First-principles data

Compound & Symmetry & Theory & Volume per atom [Å³/atom] \\
\hline
Sc$_6$ON$_2$ & C2/m & DFT (r2SCAN) & 15.8 \\
MgZn6Ga12 & R-3 & DFT (r2SCAN) & 17.8 \\
MgRuCl$_6$ & P-31m & r2SCAN+rVV10 & 24.3 \\
Fr2PuBr6 & Fm-3m & r2SCAN+U & 39.9 \\
La2MgC & P63/mmc & DFT (r2SCAN) & 27.8 \\
La$_2$NiSi & R3m & DFT (r2SCAN) & 28.2 \\
Ga$_2$Co$_3$Ho & P6/mmm, #191 & DFT (r2SCAN) & 14.6 \\
C12H6Br4O4S & C2/c & r2SCAN+rVV10 & 13.6 \\
HgFeCl$_2$ & C2/m & r2SCAN+U+rVV10 & 24.5 \\
CsCm$_2$Ti$_2$NbO$_{10}$ & Cm & DFT (r2SCAN) & 14.3 \\
C$_8$H$_{10}$Br$_2$MnN$_4$O$_2$ & C2/c & r2SCAN+rVV10 & 11.1 \\
Sr$_2$Pd$_4$In$_3$Sn & P-4m2 & DFT (r2SCAN) & 23.5 \\